Calculated properties

When a Cl atom (in CH3AlCl; bonded to Al, and to Rh of the surface) of reacted AlMe2Cl (split into CH3AlCl (on Rh) and CH3 (on Rh)) on pristine Rh(111) (adsorption density 1.01 nm⁻²) is calculated with RPBE ΔSCF on r²SCAN+rVV10 geometries (remark: not checked against measurements; other products may be lower), the core-level Cl 2p3/2 binding-energy shift (relative to Cl bonded to Al in gaseous AlMe2Cl, after adding the adsorbate-free surface's work function) is -1.78 eV.

We ran PBEsol ΔSCF on r²SCAN+rVV10 geometries on a Cl atom (bonded to Ta; Cl-Ta 2.25 Å) of intact adsorbed TaCl5 on H–Si(100)(2×1) with one Si–H bond per dimer atom (adsorption density 0.85 nm⁻²) (remark: not checked against measurements) and found that its Cl 2p3/2 XPS chemical shift with respect to the Cl atom of gas-phase TaCl5 that is bound to Ta and lies 2.27 Å from its non-hydrogen neighbour is -1.73 eV.

We ran r²SCAN ΔSCF on r²SCAN+rVV10 geometries on a Cl atom (bonded to Si, and to Ir of the surface; Cl-Si 2.18 Å, Cl-surface Ir 2.49 Å) of intact adsorbed SiHCl3 on pristine Ir(111) (adsorption density 0.98 nm⁻²) (remark: not checked against measurements; partly dissociated, with a bond stretched by over 18%; at best metastable, as a reacted form is lower) and found that its ΔBE(Cl 2p3/2) vs. Cl bonded to Si in SiHCl3(g) (adsorbate-free surface work function Φ added) is -2.11 eV, its initial-state contribution to the Cl 2p3/2 core-level shift relative to Cl bonded to Si in gas-phase SiHCl3, with the work function of the adsorbate-free surface added is 0.95 eV and its electronic relaxation part of the work-function-corrected chlorine 2p3/2 XPS shift vs. Cl attached to Si in SiHCl3 vapour (Φ of the adsorbate-free surface added) is -3.06 eV.

We ran PBEsol ΔSCF on r²SCAN+rVV10 geometries on a Cl atom (bonded to Zr, and to 2 Hf of the surface) of intact adsorbed ZrCl4 on clean (-111) face of HfO2 in the monoclinic phase (adsorption density 0.76 nm⁻²) (remark: not checked against measurements; partly dissociated, with a bond stretched by over 18%) and found that its EB(Cl 2p3/2) − EB(Cl 2p3/2, Cl bonded to Zr in ZrCl4 gas) is -2.23 eV.